Formula & Space group & Method & Result \\
\hline
rhombohedral F$_{6}$HgPt & No. 148 & MACE-MPA-0 (machine-learned potential) & lowest zone-center optical phonon frequency (negative if imaginary) 85.80 cm^-1 \\
tetragonal Ca$_{4}$SnTe$_{5}$ & No. 139 & DFT-PBEsol & average electron effective mass 0.13 m0 \\
rhombohedral Cd$_{5}$Mg$_{2}$Se$_{7}$ & No. 160 & DFT-r2SCAN & average electron effective mass 0.13 m0 \\
tetragonal ordered MgTiIrIn$_{0.5}$Al$_{0.5}$ & No. 115 & DFT-PBEsol & harmonic mean of the directional hole effective masses 0.681 m0; median ħω of optical transitions 2.366 eV \\